B2 In2 P1 Sb3 [No. 156] / PET-MAD-S 1.6 (machine-learned potential) / K0: 64 GPa
B1 Cu1 S1 Se1 [No. 24] / GGA-PBEsol / K0: 114 GPa
Bi1 Ga1 In1 P1 [No. 156] / WC / K0: 51 GPa
Rh2CoAl4 [R-3m] / MACE-MPA-0 (machine-learned potential) / K0: 154 GPa
Cr1 Fe4 Pt1 [No. 216] / GGA-PBEsol (remark: doubtful) / K0: 200 GPa
Be3 Mg1 S3 Se1 [No. 156] / GGA-PBEsol / K0: 78 GPa
Ga6P5Sb [P3m1] / PET-OMat-S (machine-learned potential) / K0: 66 GPa
Sc3SiC [Pm-3m] / HSE / K0: 117 GPa
Cr5 Ga2 Ti1 [No. 115] / MACE-MPA-0 (machine-learned potential) / K0: 175 GPa
Al4 Ga1 In1 Sb6 [No. 156] / PET-MAD-S 1.6 (machine-learned potential) / K0: 50 GPa
SrLiBi [P63/mmc] / MACE-MPA-0+D3(BJ) (machine-learned potential) / K0: 35 GPa
CaInAlTe4 [P4/nbm] / PET-MAD-S 1.6 (machine-learned potential) / K0: 27 GPa